Crystal, Case, Functional, Remark, Ratio of mid-film to bulk polar displacement along the bulk polar direction [%], in-plane polar displacement of cations relative to anions at the film centre (magnitude) [Å], "Polar displacement of cations relative to anions at the film center, toward the positive surface [Å]"
a free-standing (011) film of 8 cation layers cut from polar orthorhombic (Pca21) HfO2, "polar axis c, with 1 × (NH2⁻ added on the positive face and H⁺ added on the negative face) per 37 Å² cell", r2SCAN+rVV10, not checked against measurements, 107, 0.218, 0.219
a free-standing (111) film of 2 cation layers cut from polar orthorhombic (Pca21) ZrO2, "polar axis c, with 4 H2O taken up on each face and 1 × (H⁺ taken off on the positive face and H⁺ added on the negative face) per 46 Å² cell", r2SCAN+rVV10, not checked against measurements, 107, 0.250, 0.183
unsupported (011) nanosheet comprising 4 cationic layers of orthorhombic Pca21-Hf0.5Zr0.5O2, "polarization along the c axis, alternating Hf/Zr layers, OH⁻ added to the positive side and H⁺ to the negative side, 1 of each per 37 Å² surface cell", r2SCAN+rVV10, not checked against measurements, 95, 0.225, 0.162